According to r2SCAN, monoclinic AsP<sub>5</sub>Sc<sub>6</sub> (C2/m, monoclinic) has an interband ε2 (3 eV) of 12 and an interband ε2 (5 eV) of 11.